First-principles data

compound; space group; method; result
AgBiZrS4; Imma; HSE06 + spin-orbit coupling; undoped Seebeck coefficient with scattering by density of states (900 K) -197 μV/K
YNiAl4; Cmcm; r²SCAN; "plasma energy 4.4 eV; root mean square Fermi speed 0.60 ×10⁶ m/s; coupling weighted logarithmic mean phonon energy 22 meV; coupling weighted root mean square phonon energy 26 meV; lambda times mean square phonon energy 220 meV²; phonon energy below which half of lambda lies 23 meV"